Calculated properties

We ran DFT-r2SCAN on SrDy3Mn4Si4 in P4mm (remark: 4f moments left out) and found that its net spin moment is 0.00 μ_B/atom.

We ran rev-vdW-DF2 on Cs2SrC2O6 in R-3m, No. 166 and found that its net spin moment is 0.00 μ_B/atom.

When Cu2Pt5Ge in Pbam, No. 55 is calculated with DFT-r2SCAN, the net spin moment is 0.00 μ_B/atom.

When TlCuHfS3 in Cmcm is calculated with DFT-r2SCAN, the net spin moment is 0.00 μ_B/atom.

When Bi4Sc5Te in I4/m, No. 87 is calculated with r²SCAN+rVV10, the net spin moment is 0.00 μ_B/atom.

We ran DFT-r2SCAN on Al2MgSiN4 in I-42m, No. 121 and found that its net spin moment is 0.00 μ_B/atom.

We ran DFT-r2SCAN on ZrSc in P-6m2, No. 187 and found that its net spin moment is 0.14 μ_B/atom.

We ran DFT-r2SCAN on Ag8SiS6 in Pna21 and found that its net spin moment is 0.00 μ_B/atom.

We ran DFT-r2SCAN on NiMg2CaGe3 in C2/m, No. 12 and found that its net spin moment is 0.00 μ_B/atom.

We ran DFT-r2SCAN on Pb3Sr7N2 in Cmmm, No. 65 and found that its net spin moment is 0.00 μ_B/atom.

We ran DFT-r2SCAN on Pt3ZnO6 in Cmmm, No. 65 and found that its net spin moment is 0.00 μ_B/atom.

We ran DFT-r2SCAN on Ca2Rh3Si in R-3m and found that its net spin moment is 0.00 μ_B/atom.

When MoTa6 in C2/m, No. 12 is calculated with DFT-r2SCAN, the net spin moment is 0.00 μ_B/atom.

When BaCr3P4O14 in P2_1/c, No. 14 is calculated with r²SCAN+U, the net spin moment is 0.00 μ_B/atom.

We ran r²SCAN+rVV10 on Pt2Sc3 in P4/mbm, No. 127 and found that its net spin moment is 0.00 μ_B/atom.

We ran DFT-r2SCAN on YPdZn in P-62m and found that its net spin moment is 0.00 μ_B/atom.

When BaNb4O10 in P1 is calculated with DFT-r2SCAN, the net spin moment is 0.00 μ_B/atom.

We ran r²SCAN+U on VMnCsF6 in Imma, No. 74 and found that its net spin moment is 0.00 μ_B/atom.

When tin ditelluride in P-3m1, No. 164 is calculated with vdW-DF3-opt2, the net spin moment is 0.00 μ_B/atom.

When Bi2Ga2Te5 in P-3m1 is calculated with r²SCAN+rVV10, the net spin moment is 0.00 μ_B/atom.

When H-LaBO3 in P21/m is calculated with HSE06+D3, the net spin moment is 0.00 μ_B/atom.

We ran r²SCAN+rVV10 on Mg2AsN3 in Cmc21 and found that its net spin moment is 0.00 μ_B/atom.

We ran r²SCAN+rVV10 on Sn5Se4 in P21/c and found that its net spin moment is 0.00 μ_B/atom.

When TlCuZrS3 in Cmcm is calculated with HSE06+D3, the net spin moment is 0.00 μ_B/atom.

We ran r²SCANh on Ca4AsCl5 in Cmmm and found that its net spin moment is 0.00 μ_B/atom.

When In3AlN4 in Pmn21 is calculated with DFT-r2SCAN, the net spin moment is 0.00 μ_B/atom.

When CrAlCa2O5 in Ima2, No. 46 is calculated with DFT-r2SCAN, the net spin moment is 0.00 μ_B/atom.

When SnHgCu2SeS3 in Cm, No. 8 is calculated with optB86b-vdW, the net spin moment is 0.00 μ_B/atom.

When ordered ZnSn0.5Ge0.5As2 in I-4, No. 82 is calculated with DFT-r2SCAN, the net spin moment is 0.00 μ_B/atom.

We ran DFT-r2SCAN on ordered Ta0.5Nb0.5 in Cmmm, No. 65 and found that its net spin moment is 0.00 μ_B/atom.

When Na3CoO3 in P-1 is calculated with DFT-r2SCAN, the net spin moment is 0.00 μ_B/atom.

We ran DFT-r2SCAN on FeGaAl in I4mm and found that its net spin moment is 0.00 μ_B/atom.